DFT results

PbSiN2 (I-42d) | HSE06 | atomic volume: 13 Å³/atom
CuNb2S5O (#1), uniaxial [010] strain of +3% | r2SCAN | atomic volume: 22 Å³/atom
Ti2Mg intermetallic (#12) | HSE06 | atomic volume: 19 Å³/atom
YAlN2 (P3m1), +1.5% uniaxial strain along [1-100] | r2SCAN | atomic volume: 14 Å³/atom